Computed values

We ran r²SCAN+rVV10 on one Ar atom in a-Na2Si2O5 (at one cell's bottleneck, in a ring of 2 Na, 4 Si and 6 O atoms, centred 2.14 Å from the nearest atom of the undisturbed glass, closest contact Ar to O 2.58 Å, at the transition state) (remark: a learned potential made the glass) and found that its maximum guest harmonic frequency in the frozen-host approximation is 270 cm^-1 and its rigid-host harmonic frequency ω of guest mode 2 (in descending order of frequency) is 160 cm^-1.

We ran r²SCAN+rVV10 on one Kr atom in amorphous Al2SiO5 (at one cell's lowest site, centred 2.91 Å from the nearest atom of the undisturbed glass, closest contact Kr to O 3.01 Å, at rest) (remark: a learned potential made the glass) and found that its maximum guest harmonic frequency in the frozen-host approximation is 90 cm^-1, its rigid-host harmonic frequency ω of guest mode 2 (in descending order of frequency) is 60 cm^-1 and its 3rd highest harmonic frequency of the guest (host atoms fixed) is 50 cm^-1.

When one He atom in a-Y2O3 (static geometry at the minimum-energy site of one simulation cell, centre 2.43 Å from the closest atom of the guest-free glass, closest contact He···Y = 2.46 Å) is calculated with r²SCAN+rVV10 (remark: a learned potential made the glass), the maximum guest harmonic frequency in the frozen-host approximation is 360 cm^-1, the rigid-host harmonic frequency ω of guest mode 2 (in descending order of frequency) is 230 cm^-1 and the 3rd highest harmonic frequency of the guest (host atoms fixed) is 200 cm^-1.

When one Ar atom in a-Sc2O3 (at one cell's bottleneck, in a ring of 4 Sc and 4 O atoms, centred 1.98 Å from the nearest atom of the undisturbed glass, closest contact Ar to O 2.38 Å, at the transition state) is calculated with r²SCAN+rVV10 (remark: a learned potential made the glass; bonds of the glass change; a lower path may be missing), the maximum guest harmonic frequency in the frozen-host approximation is 360 cm^-1 and the rigid-host harmonic frequency ω of guest mode 2 (in descending order of frequency) is 260 cm^-1.